Computed values

With DFT (PBE), we obtain for the (111) facet of CuAl3 (Pm-3m) (film thickness 6.7 Å) an electron work function of 4.11 eV.
Experiment gives TaAl3 (phase not stated) a work function of 3 eV (1500 K, approximate). Calculations on the (100) facet of D022 tantalum trialuminide (film thickness 11.5 Å) with DFT (PBEsol) yield an electron work function of 4.41 eV.